compound  symmetry  functional  remark  result
Ba4Sr5Ca2  C2/m  r2SCAN  -  Ba–Ba nearest-neighbor distance 4.01 Å; Ca–Ca nearest-neighbor distance 4.11 Å; Sr–Sr nearest-neighbor distance 4.11 Å
tetragonal Sc5HfAg4  No. 123  r2SCAN  -  V/N 21 Å³ per atom
orthorhombic MnFeB3  No. 63  r2SCAN  metallic, and in good metals electrons carry most of the heat  bulk modulus divided by modulus of rigidity 1.31; longitudinal speed of sound 8.64 km s⁻¹; shear-wave speed c_s 5.31 km s⁻¹; average sound velocity 5.86 km s⁻¹; Debye temperature 877 K; minimum lattice contribution to the thermal conductivity 2.7 W m-1 K-1
rhombohedral Sc3Hf5P8  No. 166  r2SCAN  -  ΔE_f -1.5 eV atom⁻¹
tetragonal Cu2CoBr4  No. 121  r2SCAN+U+rVV10  -  CBM effective mass 9.00 mₑ
NaLi2NpCl6  R3  r2SCAN+U  -  ΔE_f -2.2 eV atom⁻¹
orthorhombic C4H16Br6N2Sn  No. 58  r2SCAN+rVV10 shifted to the HSE06 gap  -  refractive index in the long-wavelength limit 1.76; optical dielectric constant 3.11; index of refraction n for 589 nm light 1.81; long-wavelength birefringence 0.027; 589 nm birefringence 0.042; Abbe number V_d 20
tetragonal SrMgZnGe2  No. 119  r2SCAN  -  Ge–Ge nearest-neighbor distance 2.56 Å; minimum Mg–Ge interatomic distance 2.67 Å; minimum Zn–Ge interatomic distance 2.67 Å; minimum Sr–Ge interatomic distance 3.38 Å
tetragonal ThNiSi  No. 109  r2SCAN  -  6d-projected electron count per Th site in the occupied bands 2.9; band center ε_6d − E_F of occupied Th states -2.51 eV; 5f-projected electron count per Th site in the occupied bands 0.5; band center ε_5f − E_F of occupied Th states -1.65 eV; 3d-projected electron count per Ni site in the occupied bands 8.8; band center ε_3d − E_F of occupied Ni states -2.12 eV
rhombohedral YMg2Pd9  No. 166  r2SCAN  -  4d-projected electron count per Y site in the occupied bands 1.7; band center ε_4d − E_F of occupied Y states -2.64 eV; 4d-projected electron count per Pd site in the occupied bands 9.4; band center ε_4d − E_F of occupied Pd states -2.83 eV
cubic Mn3Ni  No. 225  r2SCAN  -  modulus of rigidity 48.7 GPa; tensile modulus 128 GPa; lateral contraction ratio ν 0.31; mass per unit volume 6.99 g/cm3; bulk modulus under hydrostatic loading 111 GPa; universal anisotropy index A^U 6.1
orthorhombic TlICl4  No. 70  r2SCAN+rVV10  -  energy above the hull (EAH) 60 meV per atom; cohesive energy 2.16 eV atom⁻¹; mass per unit volume 4.15 g/cm3; ΔH_f (incl. SOC) -0.621 eV atom⁻¹
monoclinic PtAu2F8  No. 14  r2SCAN  -  energy above the hull (EAH) 56 meV per atom; cohesive energy 2.96 eV atom⁻¹; mass per unit volume 8.19 g/cm3; ΔH_f (incl. SOC) -1.198 eV atom⁻¹
orthorhombic InSn2Bi  No. 59  r2SCAN+rVV10  -  ε′(633 nm) -38; ε_2 at 633 nm 32
MgCuAu14  P4/mmm  r2SCAN  -  copper 3d density of states at the Fermi energy per eV per copper atom 0.076; gold 5d density of states at the Fermi energy per eV per gold atom 0.083
monoclinic Mg7Zn2Ga2  No. 12  r2SCAN  -  450 nm reflectance 83 %; 550 nm reflectance 83 %; 633 nm reflectance 83 %; 650 nm reflectance 83 %
orthorhombic CoIr3  No. 44  r2SCAN  -  ΔE_f 0.0 eV atom⁻¹
rhombohedral RbCeIn2Br6  No. 146  r2SCAN+U shifted to the HSE06 gap  -  n_⊥c (λ = 589 nm) 1.84; real part of the refractive index for E ∥ c at 589 nm 1.82
monoclinic Zr5TiCo6  No. 12  r2SCAN  metallic, and in good metals electrons carry most of the heat  bulk modulus divided by modulus of rigidity 2.46; longitudinal speed of sound 5.27 km s⁻¹; shear-wave speed c_s 2.71 km s⁻¹; average sound velocity 3.03 km s⁻¹; Debye temperature 360 K; minimum lattice contribution to the thermal conductivity 0.95 W m-1 K-1
triclinic CuTaO3F  No. 2  r2SCAN+U  -  magnitude of the Cu spin magnetic moment with spin-orbit coupling 0.73 μB
tetragonal SrCaSi  No. 129  r2SCAN  -  3p-projected electron count per Si site in the occupied bands 4.4; Si 3p-band center vs. VBM (occupied states) -0.91 eV
tetragonal NaScVF6  No. 102  HSE06  -  calculated direct gap E_g^dir 3.76 eV
NiH3IO6·6H2O  Pc  r2SCAN+rVV10  -  depth of the opposite-spin VBM below the overall VBM 0.30 eV; opposite-spin conduction band edge above the CBM 0.01 eV
Nb2Ni9Zn  P4/mmm  r2SCAN  -  niobium 4d density of states at the Fermi energy per eV per niobium atom 0.34; nickel 3d density of states at the Fermi energy per eV per nickel atom 0.10; zinc 3d density of states at the Fermi energy per eV per zinc atom 0.001
Ba2Ag  C2/m  r2SCAN  -  plasma frequency ω_p 2.26 eV; √⟨v_F²⟩ 3.06 ×10⁵ m/s; ρλ 31.9 ×10⁻¹⁶ Ω m²; minimum unscreened plasma frequency 2.05 eV; Drude plasma energy (maximum over directions) 2.62 eV; ρ_0λ along the best axis 23.9 ×10⁻¹⁶ Ω m²
Fe2IrCu  P4/mmm  r2SCAN  -  Fermi-level density of states g(E_F) in the presence of SOC 0.58 per eV per atom; atomization energy per atom with SOC 4.88 eV atom⁻¹
tetragonal Cs2TlCu2Cl7  No. 139  HSE06  -  calculated E_gap 0.4 eV
rhombohedral Sr2CuO2Cl  No. 166  r2SCAN  -  m*_DOS (electrons) 1.1 mₑ; conduction band effective density of states N_c at room temperature 2.8e+19 per cm³; energy separation to the next conduction band 1.31 eV; hole eff. mass 19 mₑ; valence band DOS mass 27 mₑ; 300 K effective density of valence-band states N_V 3.5e+21 per cm³
orthorhombic RaLa3Ni2O8  No. 38  r2SCAN+U  -  CBM effective mass 0.42 mₑ
triclinic Mn2Fe3Cr(PO4)6  No. 1  r2SCAN+U  -  modulus of rigidity 48.2 GPa; tensile modulus 129 GPa; lateral contraction ratio ν 0.34; mass per unit volume 3.45 g/cm3; bulk modulus under hydrostatic loading 131 GPa; universal anisotropy index A^U 0.85
orthorhombic Sc3Ge5  No. 43  r2SCAN  -  scandium 3d density of states at the Fermi energy per eV per scandium atom 0.56; germanium 4s density of states at the Fermi energy per eV per germanium atom 0.032; germanium 4p density of states at the Fermi energy per eV per germanium atom 0.15
DyHg3  P63/mmc  r2SCAN  -  worst-axis resistivity scaling figure of merit ρ_0 × λ 15.2 ×10⁻¹⁶ Ω m²